Sc4InAlN6 in C2/m, monoclinic by AM05 (remark: doubtful: it includes the strain energy of another functional's geometry) -> ΔH_f -1.61 eV per atom
LiSb3O4Br2 in Amm2, orthorhombic by r²SCAN+D4 (remark: doubtful: it includes the strain energy of another functional's geometry) -> ΔH_f -1.47 eV per atom
ordered Zr0.5Ti0.5SnC2 in P3m1, trigonal by optB86b-vdW (remark: doubtful: it includes the strain energy of another functional's geometry) -> ΔH_f 0.30 eV per atom
Fe2SnSi3 in I4mm by AM05 (remark: doubtful: it includes the strain energy of another functional's geometry) -> ΔH_f -0.29 eV per atom
Au2CuPd2Sn in R3m, rhombohedral by PET-MAD-S 1.6 (machine-learned potential) -> ΔH_f -0.08 eV per atom
MgScTiCSn in Pmmm by r²SCAN+rVV10 -> ΔH_f -0.58 eV per atom
LuAgSe2 in P2/m, monoclinic by DFT-PBEsol -> ΔH_f -1.12 eV per atom
BaCaSb in P4/nmm, tetragonal by DFT (r2SCAN) -> ΔH_f -1.01 eV per atom
KAgZn3S3O in Cm, monoclinic by SevenNet-0 (machine-learned potential) -> ΔH_f -0.81 eV per atom
BaLaCuS3 in Cmcm, orthorhombic by hybrid DFT (HSE06) -> ΔH_f -1.95 eV per atom
Ag2MnInO4 in C2/m, monoclinic by DFT-PBEsol -> ΔH_f -1.05 eV per atom
MgCdHgTe3 in P-4m2, tetragonal by DFT-PBEsol -> ΔH_f -0.44 eV per atom